CuPt-ordered AlAs2Ga (R3m, #160), Si atom occupying an As lattice site (next to 1 Al and 3 Ga), substituted fraction x = 1/14
functional: PBEsol+D3
remark: doubtful: it includes the strain energy of another functional's geometry
substitutional energy: 1.65 eV

rhombohedral Al3As7Ga4 (R3m, #160), Si atom occupying an Al lattice site (site 2 of 3), substituted fraction x = 1/9
functional: MACE-MPA-0 (machine-learned potential)
substitutional energy: 1.12 eV

tetragonal CaMo2O8Pb (I-4, #82), Ta atom occupying a Mo lattice site (site 1 of 2), substituted fraction x = 1/4
functional: PBEsol
substitutional energy: -0.78 eV

trigonal AgAu3In (P3m1, #156), Sn atom occupying an In lattice site, substituted fraction x = 1/6
functional: MACE-MPA-0 (machine-learned potential)
substitutional energy: 0.08 eV

rhombohedral SSn2Te (R-3m, #166), Se atom occupying a S lattice site, substituted fraction x = 1/7
functional: r2SCAN
substitutional energy: -0.06 eV

monoclinic AlBN2 (Pm, #6), C atom occupying a N lattice site (4-fold site), substituted fraction x = 1/16
functional: PBE
remark: doubtful: it includes the strain energy of another functional's geometry
substitutional energy: 3.63 eV

monoclinic TaW (P2/m, #10), vanadium atom occupying a Ta lattice site (next to 2 Ta and 6 W), substituted fraction x = 1/16
functional: r2SCAN
substitutional energy: 0.09 eV

cubic AlIn3N4 (P-43m, #215), Cd atom occupying an Al lattice site, substituted fraction x = 1/4
functional: PBEsol
substitutional energy: 4.86 eV

SbSeI (Pnma), P substituting for Se, 1 in 8
functional: PBE+D3(BJ)
substitutional energy: 1.66 eV

orthorhombic GeSi7 (Pmm2, #25), Sn atom occupying a Ge lattice site, substituted fraction x = 1/4
functional: PBE
remark: doubtful: it includes the strain energy of another functional's geometry
substitutional energy: 0.48 eV

θ-Al2Cu (I4/mcm, #140), Zn atom occupying an Al lattice site, substituted fraction x = 1/16
functional: PBE
substitutional energy: 0.34 eV

tetragonal GeO4Si (P-421m, #113), Sb atom occupying a Ge lattice site, substituted fraction x = 1/4
functional: PET-MAD-S 1.6 (machine-learned potential)
substitutional energy: 2.72 eV

rhombohedral Ge3Si (R3m, #160), Sb atom occupying a Ge lattice site (next to 1 Ge and 3 Si), substituted fraction x = 1/21
functional: LDA
remark: doubtful
substitutional energy: 0.98 eV

hcp Cd, substitutional Ga, substituted fraction x = 1/36
functional: PET-MAD-S 1.6 (machine-learned potential)
substitutional energy: 0.43 eV

GeSi5N8 (Pm), Al substituting for Si (site 3 of 5), 1 in 10
functional: RPBE
remark: doubtful: it includes the strain energy of another functional's geometry
substitutional energy: 0.84 eV

tetragonal GeMg4Sn (P4/mmm, #123), N atom occupying a Ge lattice site, substituted fraction x = 1/4
functional: PET-OMat-S (machine-learned potential)
substitutional energy: 1.26 eV

trigonal C6Ge5Si (P31m, #157), N atom occupying a C lattice site (site 2 of 3), substituted fraction x = 1/18
functional: LDA
remark: doubtful: it includes the strain energy of another functional's geometry
substitutional energy: -0.17 eV

rock-salt CV (Fm-3m, #225), N atom occupying a C lattice site, substituted fraction x = 1/16
functional: LDA
substitutional energy: -1.87 eV

monoclinic Al3GaN4 (Pm, #6), O atom occupying a N lattice site (site 1 of 4), substituted fraction x = 1/16
functional: SevenNet-0+D3(BJ) (machine-learned potential)
substitutional energy: -2.02 eV

monoclinic Al8BaSr (C2/m, #12), In atom occupying an Al lattice site (site 3 of 3), substituted fraction x = 1/24
functional: PBEsol
substitutional energy: -0.06 eV

trigonal MoS3SeTa (P3m1, #156), As atom occupying a Se lattice site, substituted fraction x = 1/4
functional: LDA
remark: doubtful: it includes the strain energy of another functional's geometry
substitutional energy: 1.53 eV

trigonal Ge7Si (P3m1, #156), Bi atom occupying a Si lattice site, substituted fraction x = 1/4
functional: LDA
remark: doubtful
substitutional energy: 0.97 eV

Mg2C2O3Se3 (C2), P substituting for O (3-fold site), 1 in 9
functional: PBE
substitutional energy: 4.48 eV

orthorhombic NiPtSi2Ti2 (Pmn21, #31), Ag atom occupying a Pt lattice site, substituted fraction x = 1/4
functional: AM05
remark: doubtful: it includes the strain energy of another functional's geometry
substitutional energy: 2.47 eV

Ge3Si3N8 (P31c), Sn substituting for Si, 1 in 6
functional: PBE+D3(BJ)
remark: doubtful: it includes the strain energy of another functional's geometry
substitutional energy: 4.32 eV

trigonal HgSeTe5Zn5 (P3m1, #156), Ga atom occupying a Zn lattice site (site 2 of 5), substituted fraction x = 1/15
functional: SevenNet-l3i5 (machine-learned potential)
substitutional energy: 0.36 eV

triclinic O2Si (P1, #1), Al atom occupying a Si lattice site (site 3 of 4), substituted fraction x = 1/8
functional: PBE
substitutional energy: 2.35 eV

Pt4GeSi (C2/m), In substituting for Si, 1 in 4
functional: PET-OMAD-S (machine-learned potential)
substitutional energy: 1.81 eV

trigonal GaIn2Sb3 (P3m1, #156), Cd atom occupying an In lattice site (site 2 of 2), substituted fraction x = 1/8
functional: PET-OMat-S (machine-learned potential)
substitutional energy: 0.36 eV

rhombohedral Al2S6Zn3 (R3, #146), In atom occupying a Zn lattice site, substituted fraction x = 1/9
functional: PBE
remark: doubtful: it includes the strain energy of another functional's geometry
substitutional energy: 1.65 eV

AlB2-type B2Zr, Hf atom occupying a Zr lattice site, substituted fraction x = 1/8
functional: MS2
remark: doubtful: it includes the strain energy of another functional's geometry
substitutional energy: 0.01 eV

Ag2S (Cmcm), I substituting for S, 1 in 8
functional: PBE
substitutional energy: 1.04 eV